Simulation summary

lead solute at the Σ5 (210)[001] coincidence-site-lattice symmetric tilt boundary in bcc molybdenum, one solute atom per 0.89 nm² / DFT (PBEsol) (remark: the same calculation in r2SCAN missed its lab check) / min E$_{seg}$ vs. substitutional solute in bulk Mo (E$_{seg}$ < 0: segregation favored) -1.40 eV
Si-Si bond of the SiGe cluster model SiF$_{3}$-Si(SiH$_{3}$)(GeH$_{3}$)$_{2}$ undergoing oxidation by HO$_{2}$⁻ in aqueous solution, 3 further explicit waters, etchant at 1 mol/L, an alternative to the lowest path found, multistep oxidation / ωB97M-V/SMD//B3LYP-D4 (remark: this method missed its lab check; rough, as a constrained structure stands in for a saddle) / Gibbs free energy barrier at 25 °C (largest rise from the reactants or any preceding minimum) 53.3 kJ/mol
clean adatom-covered Si(111)-(2×2) surface, neutral Te atom on Si's site, 1.54 nm² cell / HSE06-D3(BJ)//r2SCAN+rVV10 (remark: r2SCAN+rVV10 missed its lab check; includes a rearrangement of the surface; its electronic state is in doubt) / E$_{seg}$ from the 6th atomic layer to the adatom site, negative = favorable -2.94 eV / E$_{seg}$ (layer 6 → layer 1, site beneath an adatom), negative if favorable -2.02 eV / ΔE$_{seg}$ from atomic layer 6 to a threefold site of atomic layer 1 (top layer = 1), negative if favourable -2.35 eV / E$_{seg}$(6→2), negative = favourable -1.11 eV / subsurface segregation energy from layer 6 to layer 3, negative if favored -0.69 eV
gaseous SiMe2(OMe), name: methoxodimethylsilicon / binary-encounter-Bethe (BEB) theory on Hartree-Fock orbitals with an ωB97M-V threshold (remark: this method missed its lab check) / peak total electron-impact ionisation cross-section 13.3 Å²